Simulation summary

Sr₂RuSnO₆ (C2/m)
functional: MACE-MPA-0 (machine-learned potential)
energy of formation: -2.1 eV/atom

In₆Te₇ (P2₁/m)
functional: PBE
remark: doubtful: it includes the strain energy of another functional's geometry
energy of formation: -0.2 eV/atom

YScAl₂O₆ (P-3m1)
functional: PBE
energy of formation: -3.2 eV/atom

Sc₆TeSe₅ (P3m1)
functional: SevenNet-l3i5 (machine-learned potential)
remark: doubtful: it includes the strain energy of another functional's geometry
energy of formation: -1.4 eV/atom